| Crystal | Symmetry | System | lab value | Theory | Remark | Result |
|---|---|---|---|---|---|---|
| B1 ZnO | - | (111) in-plane biaxial strain of +1% | unstrained ZnO (wurtzite, P63mc): electronic permittivity 3.75 | PBE | - | softest optical mode frequency at q = 0 (negative if unstable) 194.5 1/cm; mean electronic dielectric constant ε∞ 5.617 |
| RuPtNi2Al8 | C2 | - | - | PET-OMat-S (machine-learned potential) | - | softest optical mode frequency at q = 0 (negative if unstable) 86.43 1/cm |
| tetragonal SnMgS₂ | P4mm | - | - | rev-vdW-DF2 | - | softest optical mode frequency at q = 0 (negative if unstable) 68.06 1/cm |
| tetragonal K₂VNbO₆ | P4/mmm | - | - | SevenNet-0 (machine-learned potential) | - | softest optical mode frequency at q = 0 (negative if unstable) -495.4 1/cm |
| orthorhombic PbZnSSe | Pmm2 | - | - | PET-OMat-S (machine-learned potential) | - | softest optical mode frequency at q = 0 (negative if unstable) 49.46 1/cm |
| 3C-SiC | - | uniaxial strain ε = -1% along [001] | - | MEAM (force field) | - | softest optical mode frequency at q = 0 (negative if unstable) 1142 1/cm |
| tetragonal RbCuAlN₂ | P4̄m2 | - | - | MACE-MPA-0 (machine-learned potential) | - | softest optical mode frequency at q = 0 (negative if unstable) 59.57 1/cm |
| tetragonal Fe₆PtAu | P4/mmm | - | - | PBEsol | - | softest optical mode frequency at q = 0 (negative if unstable) 93.03 1/cm |
| cubic perovskite SrSnO₃ | - | under 5 GPa pressure | - | PBE | doubtful | softest optical mode frequency at q = 0 (negative if unstable) 73.91 1/cm |
| tetragonal ZrTiN₂ | P4/mmm | uniaxial strain ε = -1.5% along [001] | - | PBE | - | softest optical mode frequency at q = 0 (negative if unstable) 218.3 1/cm |
| TaGe2 | I4/mmm | +1% uniaxial strain along [100] | - | PBEsol | - | softest optical mode frequency at q = 0 (negative if unstable) 166.2 1/cm |
| orthorhombic Ga₂AlN₃ | Imm2 | uniaxial strain ε = +2% along [010] | - | PBEsol | - | softest optical mode frequency at q = 0 (negative if unstable) 176.4 1/cm; mean electronic dielectric constant ε∞ 5.486; n_avg (long-wavelength limit, mean over directions) 2.342 |
| Ga | Cmce | -3.6% biaxial strain in the (001) plane, other dimensions held | - | PBEsol | - | softest optical mode frequency at q = 0 (negative if unstable) 92.08 1/cm |
| trigonal YbMg₂Bi₂ | P3̄m1 | (0001) biaxial strain, ε∥ = +2.4%, ε⊥ = 0 | - | SevenNet-0 (machine-learned potential) | - | softest optical mode frequency at q = 0 (negative if unstable) 45.88 1/cm |
| tetragonal SnBi | I4̄m2 | (100) in-plane biaxial strain of +1.2% | - | PBE | - | softest optical mode frequency at q = 0 (negative if unstable) 37.26 1/cm |
| cubic FeCoZnSi | F4̄3m | - | - | PET-OMat-S (machine-learned potential) | - | softest optical mode frequency at q = 0 (negative if unstable) 146.4 1/cm |
| tetragonal LuAgOSe | I4₁md | - | - | MACE-MPA-0+D3(BJ) (machine-learned potential) | - | softest optical mode frequency at q = 0 (negative if unstable) -152.8 1/cm |
| monoclinic TaNb₃S₈ | P2/m | - | - | SevenNet-0 (machine-learned potential) | - | softest optical mode frequency at q = 0 (negative if unstable) -79.82 1/cm |
| NbNiSi | F-43m | at 6 GPa | - | revPBE | - | softest optical mode frequency at q = 0 (negative if unstable) 260.0 1/cm |
| Li2AsBiO6 | R3 | - | - | PET-OMAD-S+D3(BJ) (machine-learned potential) | - | softest optical mode frequency at q = 0 (negative if unstable) 118.8 1/cm |
| rutile TiO2 | P42/mnm | +1.5% biaxial strain in the (001) plane | - | PET-OMat-S (machine-learned potential) | - | softest optical mode frequency at q = 0 (negative if unstable) -142.4 1/cm |
| tetragonal CdGeAs₂ | I4̄2d | in the CdSiAs₂ lattice | - | PBEsol | - | softest optical mode frequency at q = 0 (negative if unstable) 31.16 1/cm |
| HfSiC2 | P63mc | - | - | MACE-MPA-0 (machine-learned potential) | doubtful: it relaxed to a cell whose proportions differ from the given one's by over 8% | softest optical mode frequency at q = 0 (negative if unstable) 57.85 1/cm |
| Cu2ZnSnS4 | I-4 | - | - | revPBE | - | softest optical mode frequency at q = 0 (negative if unstable) 68.21 1/cm |
| rhombohedral GeS | R3m | - | - | r2SCAN | doubtful: it relaxed to a cell whose proportions differ from the given one's by over 8% | softest optical mode frequency at q = 0 (negative if unstable) 170.1 1/cm |
| MgH₂O₂ | - | sheet | - | PBEsol+U | - | softest optical mode frequency at q = 0 (negative if unstable) 273.3 1/cm |
| tetragonal CsGeFI₂ | P4/mmm | - | - | PET-MAD-S 1.6 (machine-learned potential) | - | softest optical mode frequency at q = 0 (negative if unstable) -319.1 1/cm |
| cubic KNbCl₆ | F4̄3m | (001) in-plane biaxial strain of +1.6% | - | LDA | - | softest optical mode frequency at q = 0 (negative if unstable) -35.69 1/cm |
| PdAu3Sn | P3m1 | - | - | PET-OMat-S (machine-learned potential) | - | softest optical mode frequency at q = 0 (negative if unstable) 53.20 1/cm |
| tetragonal NiCuAl₂ | P4/mmm | (001) in-plane biaxial strain of +3.6% | - | PBEsol | - | softest optical mode frequency at q = 0 (negative if unstable) 147.2 1/cm |
| CoTl3 | P42/mnm | - | - | SevenNet-l3i5 (machine-learned potential) | - | softest optical mode frequency at q = 0 (negative if unstable) -41.04 1/cm |
| B2 RuAl | Pm-3m | +2.4% uniaxial strain along [110], other dimensions held | - | PBE | - | softest optical mode frequency at q = 0 (negative if unstable) 277.8 1/cm |